{"compound": "Pd at the (10-12)[1-210] symmetric tilt grain boundary in hcp Ru", "system": "substituting for Ru 2.9 Å from the boundary plane, one solute atom per 0.69 nm²", "method": "r2SCAN", "remark": "this method missed its lab check", "energy of the segregated solute minus that of the solute on a substitutional site in bulk Ru [eV]": -0.05}